Calculated properties

Sn3Cd4 (R-3m); DFT (r2SCAN); density: 7.65 g/cm³; cohesive energy of the solid: 1.86 eV per atom; D(EF): 0.404 per eV per atom
Mo3LaPb2O12 (P-1); r2SCAN+U; density: 6.48 g/cm³; ΔE vs. competing phases: 16 meV/atom
Cs4Pr2Se3S4 (P2); DFT (r2SCAN); density: 4.45 g/cm³; ΔE vs. competing phases: 33 meV/atom
CuCl2 (Pnnm); r2SCAN+rVV10; density: 3.52 g/cm³; ΔE vs. competing phases: 6 meV/atom; cohesive energy of the solid: 3.05 eV per atom; vs expt.: CuCl2 (C2/m): cohesive energy = 192.4 kcal/mol, or 2.781 eV per atom (298 K); CuCl2 (tolbachite, C2/m): density = 3.4 g/cm³
Ge2Te (Cmcm); r2SCAN+rVV10; density: 5.43 g/cm³; ΔE vs. competing phases: 51 meV/atom; cohesive energy of the solid: 3.54 eV per atom; D(EF): 0.11 per eV per atom
Zn6La2Si3 (P-62m); DFT (r2SCAN); density: 6.14 g/cm³; ΔE vs. competing phases: -12 meV/atom; cohesive energy of the solid: 3.27 eV per atom; D(EF): 0.10 per eV per atom
Mo2ThGe2 (Imma); DFT (r2SCAN); density: 9.42 g/cm³; ΔE vs. competing phases: 139 meV/atom; cohesive energy of the solid: 5.31 eV per atom; D(EF): 0.53 per eV per atom
OsSb3 (Im-3); DFT (r2SCAN); density: 8.98 g/cm³; ΔE vs. competing phases: 62 meV/atom; cohesive energy of the solid: 3.92 eV per atom; D(EF): 1.06 per eV per atom